{"formula": "Si: the Si(001) surface with 2 Cl and 1 Si added, structure 3c8265", "xc": "DFT-r2SCAN", "energy relative to the initial configuration [eV]": -0.88}